Simulation summary

ordered Ba0.5Sr0.5Cu2O3 in C2/m by optB86b-vdW (remark: doubtful: it includes the strain energy of another functional's geometry) -> ΔH_mix relative to SrCu2O3 (Cmmm) and BaCu2O3 (Cmmm) 8.986 meV atom⁻¹